{"compound": "V_O + H near the interface of m-HfO2(001) on amorphous SiO2", "system": "1.5 Å into the monoclinic HfO2 from interface 1", "method": "HISS", "remark": "one site in one model; the defect moves or rebonds away from this site; the passivant doesn't stay bonded at the defect; its depth differs with its charge; not checked against measurements", "H binding energy at fixed charge state q = +2 (free-atom reference, positive = bound) [eV]": 1.15, "binding energy (positive if bound) relative to a free H atom (Fermi level at the VBM of monoclinic HfO2) [eV]": 5.62, "binding energy (positive if bound) relative to a free H atom (Fermi level at mid-gap of monoclinic HfO2) [eV]": 2.36}
{"compound": "N on O's site with added H near the interface of amorphous Al2O3 on amorphous In3GaZn2O8", "system": "0.1 Å into the amorphous In3GaZn2O8 from interface 1", "method": "HISS", "remark": "one site in one model; includes a wider rearrangement of the stack; its depth differs with its charge; not checked against measurements", "H binding energy at fixed charge state q = +2 (free-atom reference, positive = bound) [eV]": 3.39}